When Ba₂HfGeO₆ (P4/mmm, #123) is calculated with GGA-PBEsol, the E_form is -2.92 eV per atom.